{"formula": "YTa3N6", "sg": "P21/m", "case": "(10-3) surface", "xc": "r²SCAN", "ionization potential [eV]": 5.3}
{"formula": "Nd2CuGe3", "sg": "No. 69", "xc": "r²SCAN", "formation energy [eV/atom]": -0.8}
{"formula": "BaSnS3", "sg": "No. 62", "xc": "r²SCAN+rVV10", "bulk modulus [GPa]": 56}
{"formula": "CeAu2In", "sg": "No. 225", "case": "(1 1 0) facet", "xc": "GGA-PBEsol", "surface energy [J/m2]": 1.1}
{"formula": "half-Heusler MgCuSb", "sg": "F-43m", "case": "(110) surface", "xc": "RPBE", "adsorption energy of N by RPBE [eV]": 0.93}
{"formula": "Sc4GeTe4", "sg": "No. 12", "xc": "r²SCAN+rVV10", "bulk modulus [GPa]": 51}
{"formula": "TaVCo", "sg": "Amm2", "xc": "r²SCAN", "density [g/cm³]": 11.68, "energy above competing phases [meV/atom]": 29, "cohesive energy [eV/atom]": 5.95, "states at Fermi level [per eV per atom]": 0.87}
{"formula": "LaRhAs", "sg": "No. 109", "case": "(1 1 0) facet", "xc": "r²SCAN", "surface energy [J/m2]": 1.1}
{"formula": "BaSrO2", "sg": "No. 123", "xc": "HSE", "theoretical least direct gap [eV]": 3.61}
{"formula": "lithium tetrafluoroaluminate", "sg": "No. 14", "xc": "r²SCAN+rVV10", "volume [Å³/atom]": 10}
{"formula": "Sc5As3", "sg": "No. 62", "xc": "r²SCAN+rVV10, from the elastic constants", "longitudinal sound speed of a polycrystal [km/s]": 5.86, "shear sound speed of a polycrystal [km/s]": 3.30, "Debye temperature from the elastic constants [K]": 404}
{"formula": "Ca2Pd3Sb4", "sg": "No. 139", "xc": "r²SCAN", "volume [Å³/atom]": 23}
{"formula": "Ag2Ga2Te3S", "sg": "No. 5", "case": "As_Te", "xc": "the study of a defect (r²SCAN+rVV10, against HSE06's band edges)", "defect's formation energy in mid-gap, under the growth that favours it [eV]": 0.62, "defect's formation energy in mid-gap on its cheapest site, under the growth that favours it [eV]": 0.53}
{"formula": "Ti3InC2 MAX phase", "xc": "r²SCAN", "elongation of the equilibrium shape": 1, "flatness of the equilibrium shape": 1.03, "share of the equilibrium shape on its main form of face [%]": 38, "mean surface energy of the equilibrium shape [J/m²]": 2.02, "formation energy of a 5 nm particle [eV per atom]": -0.661, "sphericity of the equilibrium shape": 0.90}
{"formula": "Ho3CuSnS7", "sg": "No. 173", "xc": "HSE", "volume [Å³/atom]": 21}
{"formula": "KGe3P3", "sg": "No. 26", "xc": "r²SCAN", "bulk modulus [GPa]": 29}
{"formula": "SmNiSi3", "sg": "No. 65", "xc": "r²SCAN", "formation energy [eV/atom]": -0.7}
{"formula": "K3OBr", "sg": "No. 221", "xc": "r²SCAN", "depth of the self-trapped hole's level [eV]": 1.06, "hole self-trapping energy [eV]": 0.434}
{"formula": "Ca5Sb2Te2", "sg": "No. 64", "case": "(0 0 1) facet", "xc": "r²SCAN+rVV10", "surface energy [J/m2]": 0.7}
{"formula": "Pb5Bi4", "sg": "No. 11", "case": "(0 1 0) facet", "xc": "r²SCAN+rVV10", "work function [eV]": 4.0}
{"formula": "Sr3Pt2Ga", "sg": "No. 62", "case": "(1 0 1) facet", "xc": "r²SCAN", "surface energy [J/m2]": 0.5}
{"formula": "Mg3ZnTe4", "sg": "No. 215", "xc": "HSE", "theoretical least direct gap [eV]": 2.82, "theoretical band gap with spin-orbit coupling [eV]": 2.52}
{"formula": "MgHg2Cd2Se5", "sg": "No. 5", "xc": "r²SCAN+rVV10", "bulk modulus [GPa]": 53}
{"formula": "lanthanum ditelluride", "sg": "No. 164", "xc": "vdW-DF3-opt2", "formation energy [eV/atom]": -1.0}